DFT results

Calculations on MnSi2 (I4/mmm, no. 139) with SevenNet-l3i5 (machine-learned potential) (remark: doubtful: it relaxed to a cell whose proportions differ from the given one's by over 8%) yield a B0 of 201 GPa.

Calculations on InY3P4 (Pm-3m, no. 221) with r2SCAN meta-GGA yield a B0 of 87 GPa.

With DFT (PBEsol), we obtain for isoferroplatinum (Pt3Fe) (remark: not the ground state) a B0 of 259 GPa.

In the lab, LiI (Fm-3m) shows a bulk modulus of 17.2 GPa (rock-salt). Calculations on rock-salt LiI with DFT (PBEsol) yield a B0 of 23 GPa.